DFT results

Formula  Symmetry  Case  Functional  Density of states within about 0.4 eV of the Fermi energy [states/eV per atom]
WNbS$_2$Se$_2$  P$\bar{6}$m2  $\mathrm{S_{Se}}$[0] center, cell size N$_{atoms}$ = 24  GFN1-xTB (tight binding)  0.554